- Si dangling bond back-bonded to one Ge, one O and one Si near the interface of HfO₂/SiO₂ on Si₀.₇₅Ge₀.₂₅(001) pseudomorphically strained to Si, 0.6 Å into the Si0.75Ge0.25 from interface 1, the upper (001) face of Si0.75Ge0.25 against SiO2, total charge -1, reaction: Si-H → bare Si + H in a nearby bond: HISS + transition-state theory with a kT/h prefactor (remark: one path at one site in one model; the bonds that change differ from those named; the same calculation in HSE06 missed its lab check) log10 of the zero-point-corrected reverse rate per second (at 125 °C) 6.6, log10 of the zero-point-corrected reverse rate per second (at 400 °C) 9.4
- Si dangling-bond defect with mixed Si2O back-bonding near the Si(001)-SiO₂ interface (model 3), 0.7 Å into the Si from interface 2, total charge 0, reaction: Si-H + HF → Si-F + H2: HISS + transition-state theory with a kT/h prefactor (remark: one path at one site in one model; an end point may not be fully relaxed; the products have a lower arrangement; not checked against measurements) log10 of the zero-point-corrected reverse rate per second (at 125 °C) -7.6, log10 of the zero-point-corrected reverse rate per second (at 400 °C) 1.0
- O vacancy close to the Ge(001)/GeO₂ interface, 2.1 Å into the amorphous GeO2 from interface 1, total charge 0, reaction: Ge-Ge + HF → Ge-F + H-Ge: RPBE + transition-state theory with a kT/h prefactor (remark: one path at one site in one model; not checked against measurements) log10 of the zero-point-corrected reverse rate per second (at 125 °C) -4.6, log10 of the zero-point-corrected reverse rate per second (at 400 °C) 2.8
- trivalent silicon defect bonded to three oxygen atoms near the interface of SiO₂ on the polar faces of 4H-SiC, 4.6 Å into the amorphous SiO2 from interface 1, the Si face, (0001), of 4H-SiC against SiO2, total charge 0, reaction: Si• + H2S → Si-SH + H: HISS + transition-state theory with a kT/h prefactor (remark: one path at one site in one model; an end point may not be fully relaxed; not checked against measurements) log10 of the zero-point-corrected reverse rate per second (at 125 °C) 10.9, log10 of the zero-point-corrected reverse rate per second (at 400 °C) 12.0
- a Ge dangling bond (backed by three Ge) near the interface of SiO2 on Ge(001), 1.1 Å into the Ge from interface 2, total charge +1, reaction: Ge-H → bare Ge + H in a nearby bond: r²SCAN + transition-state theory with a kT/h prefactor (remark: one path at one site in one model; the products have a lower arrangement; a carrier stays in the bands, so the reacting atoms have another charge; not checked against measurements) log10 of the zero-point-corrected reverse rate per second (at 125 °C) 6.5, log10 of the zero-point-corrected reverse rate per second (at 400 °C) 9.4
- near-interface Ge dangling-bond defect backed by one Ge and two Si at SiO₂ on relaxed Si₀.₅Ge₀.₅(001), 0.9 Å into the Si0.5Ge0.5 from interface 1, total charge 0, reaction: Ge-H → bare Ge + H in a nearby bond: HISS + transition-state theory with a kT/h prefactor (remark: one path at one site in one model; the products have a lower arrangement; the same calculation in HSE06 missed its lab check) log10 of the zero-point-corrected reverse rate per second (at 125 °C) 8.5, log10 of the zero-point-corrected reverse rate per second (at 400 °C) 10.5
- Si dangling bond bonded to two Si atoms and one Ge atom near the SiO₂/strained Si₀.₇₅Ge₀.₂₅(110) interface, Si₀.₇₅Ge₀.₂₅ at the in-plane lattice constant of Si, 0.8 Å into the Si0.75Ge0.25 from interface 2, total charge +1, reaction: Si-H + H in a bond of the channel → bare Si + H2: r²SCAN + transition-state theory with a kT/h prefactor (remark: one path at one site in one model; the same calculation in HSE06 missed its lab check) log10 of the zero-point-corrected reverse rate per second (at 125 °C) 5.8, log10 of the zero-point-corrected reverse rate per second (at 400 °C) 8.9
- an O vacancy near the interface of amorphous HfO2 on amorphous SiO2, 5.6 Å into the amorphous HfO2 from interface 2, total charge +1, reaction: H in the O vacancy → the vacancy + H on a nearby anion: r²SCAN + transition-state theory with a kT/h prefactor (remark: one path at one site in one model; the products have a lower arrangement; not checked against measurements) log10 of the zero-point-corrected reverse rate per second (at 125 °C) 8.4, log10 of the zero-point-corrected reverse rate per second (at 400 °C) 10.5
- near-interface Si dangling bond with three Si back-bonds at Al₂O₃/Si(001), 0.9 Å into the Si from interface 1, the upper (001) face of Si against Al2O3, total charge 0, reaction: Si-H → bare Si + H on a nearby anion: HISS + transition-state theory with a kT/h prefactor (remark: one path at one site in one model; the atom ends bonded to another, not bare; the same calculation in HSE06 missed its lab check) log10 of the zero-point-corrected reverse rate per second (at 125 °C) 5.2, log10 of the zero-point-corrected reverse rate per second (at 400 °C) 8.6
- host O atom near the a-SiO₂/β-Ga₂O₃(-201) interface, 0.4 Å into the amorphous SiO2 from interface 1, total charge +1, reaction: O-H → H on another O, sought towards the channel's middle: HSE06 + transition-state theory with a kT/h prefactor (remark: one path at one site in one model; not checked against measurements) log10 of the zero-point-corrected reverse rate per second (at 125 °C) 8.7, log10 of the zero-point-corrected reverse rate per second (at 400 °C) 10.7
- a regular As-As bond near the interface of Al2O3 on As-terminated In0.5Ga0.5As(001), 1.2 Å into the In0.5Ga0.5As from interface 1, the upper As-terminated (001) face of In0.5Ga0.5As against Al2O3, total charge 0, reaction: among the atoms of As-As + NH3, a step that breaks As-Al, O-Al and N-H and forms As-H: HISS + transition-state theory with a kT/h prefactor (remark: one path at one site in one model; a more direct path may be much lower; the products have a lower arrangement; not checked against measurements) log10 of the zero-point-corrected reverse rate per second (at 125 °C) -0.1, log10 of the zero-point-corrected reverse rate per second (at 400 °C) 5.5
- vacant O site near the boundary between non-crystalline Al₂O₃ and non-crystalline SiO₂, 2.1 Å into the amorphous Al2O3 from interface 1, total charge +2, reaction: H in the O vacancy + H on a nearby anion → the vacancy + H2: HISS + transition-state theory with a kT/h prefactor (remark: one path at one site in one model; an end point may not be fully relaxed; may include a change elsewhere in the stack; not checked against measurements) log10 of the zero-point-corrected reverse rate per second (at 125 °C) -1.1, log10 of the zero-point-corrected reverse rate per second (at 400 °C) 4.9